Computed values

[r²SCAN+U] RhNiTeO₆ [P4₂nm], at T = 300 K: frequency below which heat is carried (50%) = 99 cm-1, frequency below which heat is carried (90%) = 183 cm-1
[r²SCAN+rVV10] Sr₃BaS₄ [Cmmm], at T = 600 K: frequency below which heat is carried (50%) = 45 cm-1, frequency below which heat is carried (90%) = 126 cm-1
[r²SCAN+rVV10] In₂CaBa₂P₄ [C2/m], at T = 300 K: frequency below which heat is carried (50%) = 42 cm-1, frequency below which heat is carried (90%) = 115 cm-1
[DFT-r2SCAN] Na₂MoO₆Se [P2₁3], at T = 300 K: frequency below which heat is carried (50%) = 35 cm-1, frequency below which heat is carried (90%) = 96 cm-1
[r²SCAN+U] CrSr₂BaO₅ [I4/mcm], at T = 300 K: frequency below which heat is carried (50%) = 58 cm-1, frequency below which heat is carried (90%) = 312 cm-1
[r²SCAN+rVV10] ZnBaCl₄ [Pbcn], at T = 300 K: frequency below which heat is carried (50%) = 30 cm-1, frequency below which heat is carried (90%) = 89 cm-1
[DFT-r2SCAN] TaYbSr₂O₆ [P2₁/c], at T = 600 K: frequency below which heat is carried (50%) = 56 cm-1, frequency below which heat is carried (90%) = 175 cm-1
[DFT-r2SCAN] WCaSr₂O₆ [P2₁/c], at T = 300 K: frequency below which heat is carried (50%) = 56 cm-1, frequency below which heat is carried (90%) = 150 cm-1
[DFT-r2SCAN] δ-Al₃FeSi₂ [Pbcn], at T = 300 K: frequency below which heat is carried (50%) = 83 cm-1, frequency below which heat is carried (90%) = 217 cm-1
[r²SCAN+rVV10] BaGeS₂ [P2₁/c], at T = 300 K: frequency below which heat is carried (50%) = 42 cm-1, frequency below which heat is carried (90%) = 132 cm-1
[DFT-r2SCAN] lanthanum fluoride selenide [P6̄m2], at T = 600 K: frequency below which heat is carried (50%) = 76 cm-1, frequency below which heat is carried (90%) = 125 cm-1
[DFT-r2SCAN] Gd₃ONSe₂ [C2/m], at T = 300 K: frequency below which heat is carried (50%) = 49 cm-1, frequency below which heat is carried (90%) = 130 cm-1
[DFT-r2SCAN] Cd₄OS₃ [Pmn2₁], at T = 300 K: frequency below which heat is carried (50%) = 34 cm-1, frequency below which heat is carried (90%) = 89 cm-1
[r²SCAN+U] SnCrF₄ [C2/c], at T = 300 K: frequency below which heat is carried (50%) = 49 cm-1, frequency below which heat is carried (90%) = 317 cm-1
[DFT-r2SCAN] cobalt sulfarsenide [P2₁3], at T = 300 K: frequency below which heat is carried (50%) = 106 cm-1, frequency below which heat is carried (90%) = 181 cm-1
[DFT-r2SCAN] monoclinic Nb₆C₅, at T = 600 K: frequency below which heat is carried (50%) = 139 cm-1, frequency below which heat is carried (90%) = 219 cm-1
[DFT-r2SCAN] Ba4Nb2WO12 [R3m], at 300 K: frequency below which heat is carried (50%) = 54 cm-1, frequency below which heat is carried (90%) = 273 cm-1
[DFT-r2SCAN] BaLa2CoS5 [I4/mcm], at 300 K: frequency below which heat is carried (50%) = 40 cm-1, frequency below which heat is carried (90%) = 133 cm-1
[DFT-r2SCAN] half-Heusler LiZnAs [F-43m], at 300 K: frequency below which heat is carried (50%) = 69 cm-1, frequency below which heat is carried (90%) = 122 cm-1
[DFT-r2SCAN] Sn₄Ni₃ [C2/m], at T = 300 K: frequency below which heat is carried (50%) = 55 cm-1, frequency below which heat is carried (90%) = 122 cm-1
[DFT-r2SCAN] Pd₂Mn [Pnma], at T = 600 K: frequency below which heat is carried (50%) = 71 cm-1, frequency below which heat is carried (90%) = 146 cm-1
[DFT-r2SCAN] BeSiP₂ [I4̄2d], at T = 600 K: frequency below which heat is carried (50%) = 85 cm-1, frequency below which heat is carried (90%) = 207 cm-1
[r²SCAN+rVV10] Rb2PdSe2 [Immm], at 300 K: frequency below which heat is carried (50%) = 40 cm-1, frequency below which heat is carried (90%) = 88 cm-1
[DFT-r2SCAN] ZrGe [Pnma], at 600 K: frequency below which heat is carried (50%) = 104 cm-1, frequency below which heat is carried (90%) = 188 cm-1